Calculated properties

Calculations on the band of the symmetric Si-O stretch of O bonded to two Si (mixed with the rock of CH3 bonded to Si; motion of the slab's own bonds; 2 modes per cell) at the reacting site after the step O-H* + O-SiMe2(NMe2)* → (O)2SiMe2* + HNMe2 (earlier: SiMe2(NMe2)2 binds at O-H and loses NMe2 as HNMe2) on amorphous SiO2 with 4.1 OH per nm² (1.5 nm² cell) with DFT-PBEsol (remark: not checked against measurements; one small patch, and a learned potential made the glass; the product may have lower forms; less sure, as it couples to atoms that were held; rough, from few k-points) yield an infrared intensity (per cell, summed over both in-plane directions) of 190 km/mol.